DFT results

Within r2SCAN+rVV10, a gain peak (mostly the antisymmetric deformation of CH3 bonded to O) in the infrared difference spectrum (after less before, reacting groups only, field normal to the surface, 20 cm-1 line width) of the step O-H* + Si(nPr)(OMe)3 → O-Si(OMe)3* + C3H8 on amorphous SiO2 slab bearing 4.1 OH per square nanometer of surface (1.5 nm² supercell) (remark: such values missed their lab check in r2SCAN+rVV10; one small patch, and a learned potential made the glass; the product may have lower forms) is found to have a harmonic vibrational frequency of 1485 cm⁻¹.